Simulation summary

[DFT (r2SCAN)] RuSi (Pm-3m), in shear on (110) along [1-10], other stresses relaxed (remark: past the first instability in r2SCAN): lowest phonon frequency (over a small supercell's wavevectors without the translations, negative if imaginary, at 14% shear strain) = -2.41 THz
[DFT (r2SCAN)] TiO2 (P4_2/mnm), rutile-type, [110] uniaxial tension, all other stress components relaxed (remark: past the first instability in r2SCAN): lowest phonon frequency (over a small supercell's wavevectors without the translations, negative if imaginary, at 1% tensile strain) = -2.94 THz, lowest phonon frequency (over a small supercell's wavevectors without the translations, negative if imaginary, at 2.5% tensile strain) = -5.12 THz, lowest phonon frequency (over a small supercell's wavevectors without the translations, negative if imaginary, at 5% tensile strain) = -7.08 THz, lowest phonon frequency (over a small supercell's wavevectors without the translations, negative if imaginary, at 7.5% tensile strain) = -8.41 THz, lowest phonon frequency (over a small supercell's wavevectors without the translations, negative if imaginary, at 12.5% tensile strain) = -9.60 THz
[DFT (PBEsol)] Co (P6_3/mmc), under (10-10)[0001] shear, all other stress components relaxed: lowest phonon frequency (over a small supercell's wavevectors without the translations, negative if imaginary, at 8.8% shear strain) = 1.70 THz
[DFT (r2SCAN)] CuBe (Pm-3m), under [110] uniaxial tensile stress (remark: past the first instability in r2SCAN): lowest phonon frequency (over a small supercell's wavevectors without the translations, negative if imaginary, at 7.5% tensile strain) = -1.54 THz, lowest phonon frequency (over a small supercell's wavevectors without the translations, negative if imaginary, at 12.5% tensile strain) = -3.43 THz, lowest phonon frequency (over a small supercell's wavevectors without the translations, negative if imaginary, at 20% tensile strain) = -5.04 THz
[DFT (r2SCAN)] Ru (Fm-3m), under [210] uniaxial tensile stress: lowest phonon frequency (over a small supercell's wavevectors without the translations, negative if imaginary, at 5% tensile strain) = 1.23 THz
[DFT (r2SCAN)] GeTe (R3m), polar rhombohedral structure, in uniaxial strain normal to (11-20), lateral lattice held (remark: past the first instability in r2SCAN): lowest phonon frequency (over a small supercell's wavevectors without the translations, negative if imaginary, at 6% tensile strain) = 1.29 THz, lowest phonon frequency (over a small supercell's wavevectors without the translations, negative if imaginary, at 12% tensile strain) = -0.95 THz, lowest phonon frequency (over a small supercell's wavevectors without the translations, negative if imaginary, at 21% tensile strain) = -2.27 THz